## Al3As5Ga3Sb (P3m1, No. 156)
PET-OMat-S (machine-learned potential) results
volume: 24.7 Å³/atom

## PtS4Sn (P2/m, No. 10)
optB88-vdW results
hole mass (harmonic mean over directions): 0.487 m_e

## Cl2GdP2Ta (R-3m, No. 166)
PBE results
magnetic moment: 1.16 μB/atom

## ordered In0.25Al0.75As0.75Sb0.25 (Ima2, No. 46), using the GaAl3As3Sb cell parameters
PBEsol results
hole mass (harmonic mean over directions): 0.249 m_e